First-principles data

We ran r2SCAN on Y4HfAu5 (P4/mmm) (on the lattice of Y4HfRh5) and found that its mean distance to the nearest neighbour is 2.909 Å and its mean distance from the Au site to its first shell of neighbours is 3.101 Å.
When hexagonal CsSrCO3F (P-6m2) (biaxially strained by -3% in the (11-20) plane, cell otherwise fixed) is calculated with PBEsol, the mean in-plane stress, positive in tension is -4.219 GPa.
When HfFeBC (P4/nmm) (+4.5% biaxial strain in the (001) plane) is calculated with PBEsol (remark: not the ground state), the energy relative to the unstrained cell is 61.41 meV/atom and the mean in-plane stress, positive in tension is 18.97 GPa.
When Pd5SnPb (P4/mmm) is calculated with PET-OMAD-S (machine-learned potential) (remark: without LO-TO splitting), the highest zone-center phonon is 205 cm⁻¹.
We ran r2SCAN on orthorhombic titanium vanadium boride (TiVB2) (Pmc2_1) (at 5 GPa) and found that its volume is 9.6 Å³ per atom.
When cubic SrCu3Ge4O12 (Im-3) (constrained to the SrCu3Sn4O12 lattice) is calculated with B3PW91, the largest spin moment on one atom is 0.704 μB.
We ran PBEsol on SrAsH (R3m) (-1.5% biaxial strain in the (0001) plane) and found that its hole mass (harmonic mean over directions) is 0.229 m_e, its median energy of the optical transitions is 3.585 eV, its energy relative to the unstrained cell is 2.386 meV/atom and its mean in-plane stress, positive in tension is -1.169 GPa.
We ran PBEsol on tetragonal Ti-Fe-Au compound Ti4FeAu3 (P4/mmm) (biaxially strained by +1.5% in the (110) plane, cell otherwise fixed) and found that its density of states within about 0.2 eV of the Fermi level is 1.157 states/eV per atom, its energy relative to the unstrained cell is 7.048 meV/atom and its mean in-plane stress, positive in tension is 5.141 GPa.
We ran rev-vdW-DF2 on monoclinic tin platinum sulfide (SnPt3S8) (C2/m) (-2.4% equibiaxial strain in (100)) and found that its energy relative to the unstrained cell is 13.14 meV/atom and its mean in-plane stress, positive in tension is -4.473 GPa.
When trigonal RbKGeF6 (P312) is calculated with HSE06, the volume is 19.7 Å³ per atom.
We ran MACE-MPA-0 (machine-learned potential) on Ga3Al5N7As (R3m) and found that its lowest optical phonon at the zone centre (negative if imaginary) is 49.85 cm⁻¹.
When Ge5S2Se3 (I4/mmm) is calculated with PET-MAD-S 1.6 (machine-learned potential), the volume is 21.5 Å³ per atom.
We ran LDA on cubic barium strontium rhodium selenide (Ba2SrRhSe6) (Fm-3m) and found that its magnetic moment is 0.00 μB per atom.
We ran r2SCAN on monoclinic Ru-Nb compound RuNb3 (P2_1/m) and found that its volume is 16.8 Å³ per atom.
We ran r2SCAN+D3(BJ) on triclinic hafnium platinum selenide (Hf3PtSe8) (P1) (biaxially strained by -3% in the (001) plane, cell otherwise fixed) and found that its calculated band gap is 0.30 eV.
When monoclinic C3H6S (P2_1/c) is calculated with rVV10, the lattice constant a is 9.727 Å, the lattice constant c is 9.974 Å, the density is 1.250 g/cm³, the mean distance to the nearest neighbour is 1.155 Å, the β of the conventional cell is 102.6 ° and the shortest distance from C to its first shell of neighbours is 1.098 Å.
When orthorhombic ordered Sn0.1Si0.4Ge0.5 (Imm2) (+4.5% [100]/[001] shear strain) is calculated with r2SCAN, the mean distance to the nearest neighbour is 2.415 Å, the shortest distance from Sn to its first shell of neighbours is 2.528 Å and the longest distance from Sn to its first shell of neighbours is 2.577 Å.
We ran r2SCAN on In4NP3 (P3m1) and found that its volume is 23.1 Å³ per atom.
When tetragonal lanthanum nickel nitride (La3Ni2N6) (I4/mmm) (at 3 GPa) is calculated with PBEsol+DMFT, the calculated band gap is 0.00 eV.
We ran r2SCAN on orthorhombic ordered Sn0.4Ge0.6Se0.4Te0.6 (Imm2) (+1.5% uniaxial strain parallel to [001]) and found that its energy relative to the unstrained cell is 0.454 meV/atom and its uniaxial stress, positive in tension is 0.330 GPa.
When orthorhombic strontium gold silicide (SrAuSi2) (Cmcm) is calculated with SevenNet-0 (machine-learned potential), the formation energy is -0.49 eV per atom.
When tetragonal Zr-Ta-Cu compound Zr2TaCu3 (P4/mmm) is calculated with PET-OMat-S (machine-learned potential) (remark: without LO-TO splitting), the highest zone-center phonon is 168 cm⁻¹.
When Nb3B2 (P4/mbm) (+3% uniaxial strain along [110]) is calculated with PBEsol, the volume is 12.6 Å³ per atom.
When Hf2TaFe4Ge4 (Immm) is calculated with MACE-MPA-0 (machine-learned potential), the bulk modulus is 180 GPa.
We ran PBEsol on orthorhombic strontium yttrium silver selenide (SrYAgSe3) (Cmcm) (+0.5% equibiaxial strain in (100)) and found that its electron effective mass is 0.72 electron masses.
When tetragonal ordered Ba2.5Sr0.5LaZn4 (I4/mmm) is calculated with PBEsol, the formation energy is -0.16 eV per atom.
When tetragonal Fe-Pt-In compound FePt6In (P4/mmm) is calculated with PET-OMat-S (machine-learned potential), the shear modulus (Hill average) is 58.02 GPa, the Young's modulus (Hill average) is 158.6 GPa, the elastic constant C11 is 251.8 GPa, the elastic constant C12 is 169.8 GPa, the elastic constant C13 is 172.1 GPa and the elastic constant C33 is 251.6 GPa.
When hexagonal beryllium nitride (Be3N2) (P6_3/mmc) is calculated with optB88-vdW, the hole mass (harmonic mean over directions) is 0.817 m_e.
We ran PBEsol+DMFT on tetragonal calcium nickel oxide (CaNiO) (P4_2/mmc) and found that its largest lasting moment of a d shell in the paramagnet is 0.014 μB and its largest instantaneous moment of a d shell is 0.846 μB.
When cubic barium copper titanium hydride (BaCuTiH6) (F-43m) (-1% uniaxial strain parallel to [111]) is calculated with PBEsol (remark: doubtful: the cells may differ in a second way, such as a distortion that only some of them made, so their differences needn't come from the stated change), the magnetic moment is 0.11 μB per atom.
We ran AM05 on trigonal titanium carbide (Ti2C) (P-3m1) and found that its volume is 12.9 Å³ per atom.
When tetragonal Ta-V-Mn compound Ta4VMn5 (P4/mmm) is calculated with WC, the density of states within about 0.2 eV of the Fermi level is 0.317 states/eV per atom.